Simulation summary

Crystal, System, Theory, Remark, Result
amorphous InGaZnO4, "O atom (bonded to 1 In and 3 Zn; 3.43 Å from the defect) at an O vacancy (charge +2; the missing O was bonded to 3 In and 1 Zn; nearest metals In at 2.2 Å, Zn at 2.3 Å, In at 2.4 Å, In at 2.6 Å and Ga at 3.1 Å)", r²SCAN, such values missed their lab check; a learned potential made the glass, ¹⁷O quadrupole coupling C_Q (eQV_zz/h) -1.45 MHz; quadrupole asymmetry parameter η 0.77
glassy In₂O₃, "O atom (bonded to 4 In; 3.50 Å from the defect) at interstitial H (charge +1; as a hydroxyl; nearest metals In at 2.6 Å, In at 2.7 Å, In at 2.8 Å, In at 2.9 Å and In at 3.1 Å)", r²SCAN, such values missed their lab check; a learned potential made the glass, ¹⁷O quadrupole coupling C_Q (eQV_zz/h) -1.93 MHz; quadrupole asymmetry parameter η 0.61
amorphous 3:1:2 indium-gallium-zinc oxide, "O atom (bonded to 2 In and 1 Zn; 3.22 Å from the defect) at an O vacancy (charge 0; the missing O was bonded to 1 In, 1 Ga and 2 Zn; nearest metals Ga at 1.7 Å, Zn at 1.8 Å, Zn at 1.9 Å, In at 2.6 Å and Ga at 3.3 Å)", HSE06 on r2SCAN geometries, such values missed their lab check; a learned potential made the glass, ¹⁷O quadrupole coupling C_Q (eQV_zz/h) 4.78 MHz
amorphous Ga-Zn oxide (Ga:Zn = 2:1), "O atom (bonded to 1 Ga and 2 Zn at 1.82 to 1.94 Å), defect-free, quenched sample 2", LAK on r2SCAN geometries, such values missed their lab check; a learned potential made the glass, ¹⁷O quadrupole coupling C_Q (eQV_zz/h) 5.00 MHz